formula & system & functional & remark & binding energy (positive if bound) relative to interstitial F 7.2 Å into the Si (Fermi level at the VBM of Si) [eV] & binding energy (positive if bound) relative to interstitial F 7.2 Å into the Si (Fermi level at mid-gap of Si) [eV] & binding energy (positive if bound) relative to interstitial F 7.2 Å into the Si (Fermi level at the CBM of Si) [eV] \\
\hline
SiO2/Si(001) interface (model 2) & Si dangling bond (backed by three Si, a centre of the Pb family) with added F near the interface, Si side of interface 2, d = 1.3 Å & HSE & one site in one model; the site was built around H, so may be tight; a lower structure may be missing; not checked against measurements & 2.29 & 2.85 & 2.29 \\